DFT results

Compound & Case & Theory & Remark & Stable charge across the gap of amorphous InGaZnO4 [e] \\
\hline
near-interface In_Si in a-SiO$_{2}$/a-InGaZnO$_{4}$ (model 2) & site in the amorphous SiO$_{2}$ film, 1.6 Å off interface 1, CN = 4 (O) & TASK & one site in one model; shallow levels aren't counted & -1 \\
substitutional tin (Sn_Ga) near the interface in an amorphous HfO$_{2}$-on-InGaZnO$_{4}$ stack, both layers amorphous & site in the amorphous InGaZnO$_{4}$ film, 2.9 Å off interface 1, CN = 4 (O) & DFT-HSE06 & one site in one model; shallow levels aren't counted & 1 \\
C on Al's site near the interface of amorphous Al2O3 on amorphous InGaZnO4 & 0.1 Å into the amorphous Al2O3 from interface 2, at a site bonded to 4 O & HISS & one site in one model; shallow levels aren't counted; includes a wider rearrangement of the stack & 1 \\